First-principles data

We ran r2SCAN on ZrCuGa [P63/mmc] and found that its shear modulus is 74 GPa and its tensile modulus is 187 GPa. When Mn4Ni2Zn3O12 [C2/c] is calculated with r2SCAN+U, the shear modulus is 70 GPa and the tensile modulus is 187 GPa.